## WMo (Fd-3m, cubic)
DFT-PBEsol results
volume: 15.5 Å³/atom

## KBC (P6$_{3}$/mmc, hexagonal)
vdW-DF3-opt1 results
volume: 11.4 Å³/atom

## Ru$_{2}$IrNi$_{2}$Al$_{5}$ (P4mm, tetragonal), ε_[100] = -1.5%, uniaxial
PET-OMat-S (machine-learned potential) results
energy relative to the unstrained cell: 1.933 meV/atom
uniaxial stress, positive in tension: -3.195 GPa

## MnPt$_{2}$ (Immm, orthorhombic)
AM05 results
remark: not the ground state; doubtful: it includes the strain energy of another functional's geometry
formation energy: -0.18 eV/atom